DFT results

Ru(acac)2 + H → Ru(acac) + H(acac) (all species adsorbed on Ru(10-11)), Hacac: acetylacetone (enol), acac: acetylacetonate by r2SCAN+rVV10//rev-vdW-DF2 (remark: this method puts whole depositions too far uphill; close to its periodic image, so may depend on the cell's size) -> energy of reaction with all species adsorbed separately 0.34 eV
decomposition of surface-bound Al(CH3)2Cl to surface-bound Al(CH3)2 and chlorine adatom on Mo(110) by r2SCAN+rVV10//rev-vdW-DF2 (remark: this method puts whole depositions too far uphill) -> energy of reaction with all species adsorbed separately -0.41 eV